{"compound": "Ru2CuAl3", "space_group": "P4/mmm", "system": "neutral Al-on-Cu antisite, 24-atom cell, from the pure elements", "method": "r²SCAN", "formation enthalpy [eV]": 0.33}
{"compound": "Mo5RuAgAl", "space_group": "#25", "system": "O_i[0] center, 32-atom supercell, elemental reference states", "method": "r²SCAN", "formation enthalpy [eV]": -1.12}
{"compound": "Hf2PdAl3", "space_group": "#194", "system": "Al_Hf[0] center, 36-atom supercell, elemental reference states", "method": "vdW-DF2", "remark": "doubtful: it includes the strain energy of another functional's geometry", "formation enthalpy [eV]": 0.55}
{"compound": "La3CdAlS7", "space_group": "#173", "system": "Li_i[0] center, 24-atom supercell, elemental reference states", "method": "r²SCAN", "formation enthalpy [eV]": 0.24}
{"compound": "SnGe5Si8", "space_group": "Cm", "system": "neutral Sn-on-Ge antisite (next to 1 Ge, 1 Si and 2 Sn), 28-atom cell, from the pure elements", "method": "r2SCAN+SOC", "remark": "doubtful: it includes the strain energy of another functional's geometry", "formation enthalpy [eV]": 0.63}
{"compound": "Mo2Si3C5", "space_group": "Cm", "system": "neutral H interstitial, 30-atom cell, from the pure elements", "method": "HSE", "remark": "doubtful: it includes the strain energy of another functional's geometry", "formation enthalpy [eV]": 0.69}
{"compound": "In3Ga4P5As2", "space_group": "#8", "system": "Ga_P[0] center (site 2 of 5), 42-atom supercell, elemental reference states", "method": "r2SCAN+D3(BJ)-ATM", "remark": "doubtful", "formation enthalpy [eV]": 2.36}
{"compound": "TaNb2Mo2Si10", "space_group": "#69", "system": "V_Nb[0] center, 45-atom supercell, elemental reference states", "method": "r²SCAN", "formation enthalpy [eV]": 4.59}
{"compound": "Ti2PdSi2", "space_group": "#12", "system": "V_Ti[0] center (site 1 of 2), 30-atom supercell, elemental reference states", "method": "r²SCAN", "formation enthalpy [eV]": 2.69}
{"compound": "Rb2CdSn", "space_group": "#63", "system": "V_Cd[0] center, 32-atom supercell, elemental reference states", "method": "HSE", "remark": "doubtful: it includes the strain energy of another functional's geometry", "formation enthalpy [eV]": 1.49}
{"compound": "Pd4NiCuSn2", "space_group": "Pmmm", "system": "neutral Pd-on-Sn antisite, 32-atom cell, from the pure elements", "method": "r²SCAN", "formation enthalpy [eV]": 0.83}
{"compound": "Co3Ni2O8", "space_group": "#12", "system": "V_O[0] center (next to 3 Co), 26-atom supercell, elemental reference states", "method": "GGA-PBEsol", "remark": "doubtful", "formation enthalpy [eV]": 2.14}
{"compound": "AgIn2", "space_group": "#225", "system": "O_i[0] center, 24-atom cell, Ag-rich growth conditions", "method": "MACE-MPA-0 (machine-learned potential)", "formation enthalpy [eV]": -1.42}
{"compound": "Sn3GeSi10", "space_group": "#8", "system": "H_i[0] center, 42-atom supercell, elemental reference states", "method": "PET-MAD-S 1.6 (machine-learned potential)", "formation enthalpy [eV]": 1.06}
{"compound": "Zr2IrCo3", "space_group": "R-3m", "system": "neutral Co vacancy, 24-atom cell, from the pure elements", "method": "GGA-PBEsol", "formation enthalpy [eV]": 2.32}
{"compound": "ordered AlP0.75As0.25", "space_group": "#38", "system": "V_P[0] center (site 3 of 4), 32-atom supercell, elemental reference states", "method": "HSE", "remark": "doubtful: it includes the strain energy of another functional's geometry", "formation enthalpy [eV]": 4.66}